DFT results

At the hybrid DFT (HSE06) level, a Si dangling bond (backed by three C) with As in place of the Si near the interface of nitrided SiO2 on the polar faces of 4H-SiC (interface 1 of nitrided SiO2 on Si-face 4H-SiC (0001), 0.7 Å into the 4H-SiC) (remark: one site in one model; one charge is only metastable; this method missed its lab check) shows a +2/+1 CTL referenced to the 4H-SiC VBM of -0.50 eV.